{"formula": "bare Au(111)", "case": "ordered monolayer of the alkyne C8H6 (R-C≡CH → RCC* + ½ H2, R = phenyl), 4.58 molecules per nm², 2 per cell", "xc": "r2SCAN+rVV10 on rev-vdW-DF2 geometries", "remark": "this kind of calculation missed its lab check; such changes were mostly too negative; without the herringbone reconstruction", "work function shift relative to the uncoated surface [eV]": -2.00}
{"formula": "Ta on the Ru site at the coincidence interface between RuAl(110) and Ti-terminated TiN(111)", "case": "interfacial solute density of one atom per 1.64 nm², 13:21 surface cells in coincidence at 11.3°, TiN side strained by 1.7% and -1.2%", "xc": "PBEsol", "remark": "not checked against measurements; an idealized interface, with no sites tried inside the TiN", "energy of the solute at its most stable segregation site minus that on a substitutional site in bulk RuAl [eV]": 0.05}
{"formula": "hydroxylated cubic bixbyite In2O3(111) (3.4 bridging OH/nm²)", "case": "C atom (in C4H10Ga; bonded to 2 H, C and Ga; C-C 1.53 Å, C-Ga 1.98 Å) of the adsorbed product of the step O-H* + GaEt3 → O-GaEt2* + C2H6, θ = 0.56 nm⁻²", "xc": "r2SCAN on r2SCAN+rVV10 geometries", "remark": "the product may have lower forms", "ground-state partial charge on C from Bader analysis [e]": -0.34, "final-state Bader charge of C, including the core-hole charge [e]": -1.16, "change in adsorbate Bader electron population from the ground state to the core-hole state (overestimates electron transfer)": 0.15}
{"formula": "Al(CH3)2I* → Al(CH3)2* + I* step on Al-terminated D0₂₃-ZrAl3(110)", "xc": "rev-vdW-DF2", "remark": "this method puts whole depositions too far uphill", "reaction energy for separately adsorbed reactants and products [eV]": -0.23}
{"formula": "one additional O atom incorporated in an amorphous Ru80P20 matrix", "case": "in one cell, at the highest saddle of the easiest endless path, with nearby atoms Ru 1.98, Ru 1.98, Ru 1.98, Ru 2.02, Ru 2.41 Å away", "xc": "r2SCAN", "remark": "a learned potential made the glass; no mode is imaginary here, as the unstable one also moves the host", "ν_min of the three O modes (host fixed) [cm^-1]": 444, "second-highest of the three vibrational frequencies of O in the frozen host [cm^-1]": 516, "O vibrational frequency (frozen host, highest of three modes) [cm^-1]": 595}
{"formula": "α-quartz SiO2", "sg": "No. 154", "case": "(P_Si–V_Si) defect complex, spin magnetic moments of 0 and 1 μB in charge states -1 and -2, respectively", "xc": "r2SCAN", "remark": "a lower electronic state was found; one charge is never the lowest (negative U); one vibration describes it poorly; from an extrapolated curve; such values missed their lab check", "dimensionless Huang–Rhys coupling constant S for the defect relaxing in charge state -2 from its charge -1 geometry": 190}
{"formula": "SiH3SiHSiH3 on Mo3Si(110) with Si termination and an I precoverage of 5.9 per nm²", "case": "1.35 nm² of surface per periodic cell", "xc": "r2SCAN+rVV10//rev-vdW-DF2", "remark": "the same calculation in rev-vdW-DF2 missed its lab check on clean surfaces; an adsorbate has partly split", "E_form using SiH4 gas and H2 gas as references [eV]": 0.62, "change in E_ads with respect to the pristine surface (positive = less strongly bound) [eV]": 2.83}
{"formula": "GaN (P63mc) with Ti on 6.25% of the Ga sites (2.7×10²¹ cm⁻³)", "case": "periodic array of neutral dopants, at the undoped r2SCAN lattice, site symmetry m, no spin-orbit coupling", "xc": "LAK on r2SCAN geometries", "remark": "the same calculation in HSE06 missed its lab check; another form is close in energy, and other methods may prefer it; dopant states pin the Fermi level, so the carrier count is an estimate", "calculated bandgap shift upon doping, measured between the host-like band edges [eV]": 0.207}
{"formula": "ScAl", "sg": "No. 221", "case": "anti-site disordering, chemical long-range order 0.00 (1 ordered, 0 random), spin-polarized from a ferromagnetic start", "xc": "r2SCAN on PBEsol geometries", "remark": "the lattice partly rebuilt itself on relaxing; a cell changed shape, which a film might not allow; this functional tends to overestimate metals' moments; relaxed without spin", "site-averaged absolute magnetic moment [μ_B]": 0.03, "maximum magnitude of the on-site magnetic moment [μ_B]": 0.31}
{"formula": "pristine Al(110) after an uptake of 17.8 F atoms nm⁻²", "case": "recoil ejection of F from the surface, single trajectory, topmost F bonded to 2 Al atoms of the slab and given 10.02 eV of kinetic energy along the outward normal, 0.90 nm² supercell, T = 0 K", "xc": "r2SCAN molecular dynamics", "remark": "the fragment may still share charge with the slab where its flight was stopped", "max. F restoring force [eV/Å]": 4.45, "vertical distance risen by F at the point of strongest force [angstrom]": 0.71, "exit angle relative to the surface normal as the fluorine breaks free [°]": 1, "in-plane kinetic energy of F on leaving the surface [eV]": 0.00, "slab KE as F clears the surface [eV]": 0.86, "max atomic displacement (slab atoms, at the time of F escape) [angstrom]": 0.61}
{"formula": "MoOCl3* → MoOCl2* + Cl* on Mo(110) precovered with 10.7 Si/nm²", "case": "1.12 nm² of surface per periodic cell", "xc": "harmonic transition-state theory on RPBE//rev-vdW-DF2", "remark": "may be too fast, as any rise to the separated fragments isn't counted", "base-10 logarithm of the reactive sticking coefficient at 300 °C": -1.1}
{"formula": "pristine W(110)", "case": "C atom (bonded to 3 H and C) of intact adsorbed Si(nPr)Cl3, θ = 0.88 nm⁻²", "xc": "PBEsol ΔSCF on r2SCAN+rVV10 geometries", "remark": "not checked against measurements; at best metastable, as a reacted form is lower", "core-level C 1s binding-energy shift (relative to C bonded to 3 H and C in gaseous Si(nPr)Cl3, after adding the adsorbate-free surface's work function) [eV]": -1.22}
{"formula": "ordered GeSe0.25S0.75", "sg": "No. 2", "case": "point defect B_i, ordered phase of the alloy", "xc": "HSE06", "remark": "this charge state isn't settled", "nearest-neighbour distance d_NN of B (neighbour: S), charge +3 [angstrom]": 1.91, "nearest-neighbour distance d_NN of B (neighbour: S), charge +1 [angstrom]": 1.90, "nearest-neighbour distance d_NN of B (neighbour: S), charge -1 [angstrom]": 1.91, "nearest-neighbour distance d_NN of B (neighbour: S), charge -2 [angstrom]": 1.80, "nearest-neighbour distance d_NN of B (neighbour: S), charge -3 [angstrom]": 1.83}
{"formula": "Pd2Si", "sg": "No. 189", "case": "Fe diffusion by exchange with a vacancy, substitutional on the Pd site, paired with V_Pd", "xc": "PBEsol on r2SCAN geometries", "remark": "the same calculation in r2SCAN missed its lab check; a lower path may be missing", "diffusion activation energy at constant vacancy concentration [eV]": 1.01}
{"formula": "hexagonal GaN", "case": "(Sc_Ga–N_i) defect complex, most favourable atomic arrangement for each defect charge", "xc": "DD-r2SCAN", "remark": "not checked against measurements", "ε(0/+1) − E_v [eV]": 1.63, "rate of change with pressure of E_T − E_V for the (+1/0) level [meV/GPa]": -9, "pressure coefficient of E_C − ε(+1/0) [meV/GPa]": 47}
{"formula": "migration of the F atom from a deeper site toward the Si-terminated (111) surface of NiSi2", "case": "subsurface (up to 2.58 Å deep) → surface, most stable site of each, for the weakest-bound F at 9.8 atoms/nm² (5/cell), others still adsorbed", "xc": "RPBE on rescaled rev-vdW-DF2 geometries", "remark": "not checked against measurements; the saddle leads to a state with another adatom moved; not the effective barrier, as the route passes a lower minimum that would trap the atom", "transition-state energy relative to the initial state, excluding zero-point energy [eV]": 0.00}
{"formula": "bare Cu(111)", "case": "surface Cu atom (bonded to H and 9 Cu, and to Si of the adsorbate; 0.1 Å above the adsorbate-free surface's top heavy atom) beside the adsorbed product of the step SiH3(NiPr2) → SiH3* + NiPr2*, coverage 1.14 per nm²", "xc": "RPBE ΔSCF on r2SCAN+rVV10 geometries", "remark": "its lab check passed, but had no case like this; the product may have lower forms", "Cu 2p3/2 core-level binding energy relative to E_F (calibrated against one experimental peak) [eV]": 932.97, "Cu 2p3/2 chemical shift referenced to the substrate's own Cu 2p3/2 line [eV]": 0.16}
{"formula": "amorphous oxide of In and Zn in the atomic ratio 5:1", "case": "In atom (bonded to 6 O; 2.97 Å from the defect) at interstitial H (charge -1; as a hydroxyl; nearest metals Zn at 2.4 Å, In at 2.6 Å, In at 2.9 Å, In at 3.0 Å and In at 3.0 Å)", "xc": "r2SCAN", "remark": "such values missed their lab check, which had only other elements; a learned potential made the glass; the structure isn't a minimum in HSE06; it may ionize in a larger cell; metals trap two of the electrons, and in HSE06 such forms are almost never as stable as charge +1; includes a lasting rearrangement of the glass", "quadrupole coupling constant C_Q of ¹¹⁵In [MHz]": 201, "asymmetry parameter of the nuclear quadrupole interaction": 0.76}
{"formula": "reaction MoH2Cp2* → MoHCp2* + H* on Si-terminated tetragonal MoSi2(112) precovered with 7.3 H per nm²", "case": "1.65 nm² of surface per periodic cell", "xc": "harmonic transition-state theory on optB88-vdW//rev-vdW-DF2", "remark": "the same calculation in rev-vdW-DF2 missed its lab check on clean surfaces' barriers; the surface itself rearranges; any barrier to entering the layer is left out; may be too fast, as any rise to the separated fragments isn't counted", "log10 of the reactive sticking probability at 300 °C, assuming no blocking by the layer": 0.0}
{"formula": "polar orthorhombic (Pca21) ZrO2 with Y on 12.5% of the cation sites and W on 6.25% of the cation sites", "case": "no applied stress, one quasirandom Zr26Y4W2O64 supercell, single-domain homogeneous reversal by way of the T phase (P4_2/nmc)", "xc": "LDA", "remark": "not checked against measurements; the tetragonal structure is distorted", "polarization reversal barrier [meV per formula unit]": 23.1, "reaction energy of polarization switching, E_final − E_initial, without dopant rearrangement [meV per formula unit]": -1.2, "half the switched polarization along c [μC/cm²]": 52.7}
{"formula": "TaC", "sg": "Fm-3m", "case": "dissolved Na, rich limits set by the pure elements or spontaneous vacancies, ignoring other compounds", "xc": "r2SCAN", "remark": "not checked against measurements", "equilibrium activation energy for diffusion by the interstitial mechanism, relative to its most stable site (Ta-rich limit) [eV]": 9.93, "equilibrium activation energy for diffusion by the interstitial mechanism, relative to its most stable site (C-rich limit) [eV]": 10.56}
{"formula": "gaseous AlCl(NHtBu)", "case": "name: (tert-butylamido)chloroaluminium", "xc": "binary-encounter-Bethe (BEB) theory on G0W0 levels//ωB97X-D3(BJ)", "remark": "this method missed its lab check", "σ_max (total electron-impact ionization) [Å²]": 20.8}
{"formula": "amorphous Ga-Zn oxide (Ga:Zn = 2:1)", "case": "O atom (neighbours Ga at 1.86 Å (which has 4 O), Zn at 1.95 Å (3 O), Zn at 2.10 Å (4 O), Zn at 2.13 Å (4 O); 2.48 Å from the defect) at an O vacancy holding one H (charge +1; as H on metal; the missing O was bonded to 2 Ga and 1 Zn; nearest metals Zn at 1.9 Å, Ga at 2.0 Å, Ga at 2.5 Å, Ga at 3.1 Å and Ga at 3.2 Å)", "xc": "r2SCAN", "remark": "such values missed their lab check; a learned potential made the glass", "C_Q (e²qQ/h) of ¹⁷O [MHz]": -2.97, "asymmetry parameter of the nuclear quadrupole interaction": 0.61}
{"formula": "wurtzite ZnO", "sg": "P63mc", "case": "Al on Zn's site next to Cu on Zn's site, in its lowest form at each charge", "xc": "DD-r2SCAN", "remark": "not checked against measurements", "relaxation volume for q = +1, E_F at the VBM [Å3]": -2.2, "charge-state +1 relaxation volume, Fermi level pinned to the conduction band edge [Å3]": 0.3, "strain derivative of the defect formation energy, dE_f/dε, for biaxial tension in the (001) plane, q = +1, E_F at the VBM [meV/%]": -6, "lowest slope of formation energy vs. tensile strain among defect orientations, uniaxial stress along [100], charge +1, Fermi level at the valence band maximum [meV/%]": -17, "max. dE_f/dε over orientations (uniaxial stress ∥ [100], tensile ε > 0, q = +1, E_F = E_VBM) [meV/%]": 6}
{"formula": "cubic Y2O3", "case": "point defect Al_Y, charge 0, C2 symmetry, local vibrational mode: the only one found about its light atoms, mostly of atoms other than the defect's Al", "xc": "RPBE at r2SCAN's lattice", "remark": "its lab check passed, but had no case like this; may lie within the host's longitudinal optical band", "harmonic frequency ω [cm^-1]": 621}
{"formula": "TiAl3", "sg": "No. 139", "case": "point defect Rh_Al, lowest-energy inequivalent site", "xc": "optB86b-vdW on r2SCAN geometries", "remark": "not checked against measurements", "defect formation energy of dissolved Rh, chemical potentials fixed by bulk Rh and bulk Al [eV]": -0.20}
{"formula": "beta-Ga2O3", "sg": "No. 12", "case": "(Sn_Ga–H_i) defect complex, charge 0, on the Ga site with 6 O at 1.94 to 2.07 Å, atom: Sn with 6 O at 2.02 to 2.12 Å, part of the defect", "xc": "PBEsol ΔSCF on r2SCAN geometries", "remark": "such values missed their lab check, which had only other elements", "Sn 3d core-level binding energy shift relative to substitutional Sn on the Ga site in charge state +1 [eV]": -0.36}
{"formula": "amorphous In-Ga oxide (In:Ga = 2:1)", "case": "O atom (bonded to 2 In and 2 Ga; 2.17 Å from the defect) at an O vacancy (charge +2; the missing O was bonded to 1 In and 2 Ga; nearest metals Ga at 2.1 Å, Ga at 2.2 Å, In at 2.3 Å, Ga at 3.2 Å and In at 3.5 Å)", "xc": "r2SCAN", "remark": "such values missed their lab check; a learned potential made the glass", "C_Q (e²qQ/h) of ¹⁷O [MHz]": -2.32, "asymmetry parameter of the nuclear quadrupole interaction": 0.77}
{"formula": "monoclinic HfO2", "sg": "P21/c", "case": "C on O's site next to Zr on Hf's site, charge +3, spin 1/2, on the O site with 3 Hf at a mean 2.08 Å, about C1 symmetry, nucleus: O with 4 Hf at 2.12 to 2.28 Å, 2.52 Å from the atom with the most spin", "xc": "HSE06", "isotropic hyperfine interaction with the oxygen-17 nucleus [MHz]": -13.5, "anisotropic ¹⁷O hyperfine coupling constant b (A∥ = a + 2b) [MHz]": -3.43, "e²qQ/h for ¹⁷O [MHz]": -1.08, "nuclear quadrupole coupling asymmetry η": 0.47, "net spin within the atom's Voronoi cell [electrons]": 0.025, "s contribution to the site's PAW-sphere spin magnetisation [electrons]": 0.002}
{"formula": "interstitial Cu near the interface of amorphous HfO2 on amorphous In3GaZn2O8", "case": "0.5 Å into the amorphous In3GaZn2O8 from interface 2, bonded to 4 O + 1 Zn at charge +3, bonded to 2 O + 1 Zn at charge +1, Fermi level at the VBM of amorphous In3GaZn2O8, against fcc Cu", "xc": "HISS", "remark": "one site in one model; includes a wider rearrangement of the stack; a hybrid's energy for a metal is a doubtful reference; not checked against measurements", "formation energy for a defect charge of +2 [eV]": -4.68, "formation energy for a defect charge of +1 [eV]": -1.94}
{"formula": "wet-etch reaction in which aqueous NH2O⁻ breaks the Si-Si bond of silicon modeled as a SiH(SiH3)(OH)-SiH3 cluster", "case": "associative pathway, 3 additional explicit waters, etchant concentration 1 mol/L", "xc": "ωB97M-V/C-PCM//B3LYP-D4", "remark": "this method missed its lab check", "reactant-complex free energy at 25 °C, referenced to the free reactants [kJ/mol]": -27.2, "ΔG‡(TS1) vs. separated reactants (Si–O formation + H transfer, 25 °C) [kJ/mol]": 6.2, "Gibbs free energy at 25 °C of adduct intermediate Int1 referenced to the infinitely separated reactants [kJ/mol]": -16.0, "ΔG‡ of TS2 (Si–Si scission, 25 °C) measured from the separated reactants [kJ/mol]": -0.7, "free energy of intermediate 2, with the bond cleaved and a new group on the centre, relative to the isolated reactants at 25 °C [kJ/mol]": -16.3, "Gibbs free energy of TS3 (H transfer) relative to the separated reactants at 25 °C [kJ/mol]": -13.3}
{"formula": "surface step Ir(C2H4)2(acac)* → Ir(C2H4)2* + acac* on the Ir(100) surface", "case": "acac: acetylacetonate", "xc": "harmonic transition-state theory on optB88-vdW//rev-vdW-DF2", "remark": "the same calculation in rev-vdW-DF2 missed its lab check on barriers; a bond is so stretched that an adsorbate may be little more than its pieces; it probably has a faster way to split; DFT didn't follow the whole path", "common logarithm of the rate constant of the back reaction in s⁻¹ per site, at 300 °C and unit coverages": 0.9}